1. Zr3TiTa4Si4 (Amm2): TM density of states within about 0.4 eV of the Fermi level 0.531 states/eV per atom
2. GaIr2Sc (Fm-3m): HSE (remark: without LO-TO splitting) highest zone-center phonon 300 cm-1